Computed values

zinc-blende aluminum antimonide by LAK => Poisson's ratio (Hill) 0.234, estimated Vickers hardness (empirical correlation) 5.107 GPa, polycrystalline P-wave velocity 4.928 km s⁻¹, aggregate shear-wave velocity VS 2.903 km s⁻¹, Debye temperature derived from elastic moduli 305.6 K; vs measured: Poisson's ratio = 0.33 (zincblende), Knoop hardness = 4 GPa, longitudinal speed of sound = 4.85 km/s (298 K), transverse speed of sound = 2.84 km/s, Debye temperature = 292 K (referred to 0 K)
ScInN2 (P-6m2), +2.4% [0001] uniaxial strain by PET-OMat-S (machine-learned potential) => mean atomic volume 14.6 Å³ per atom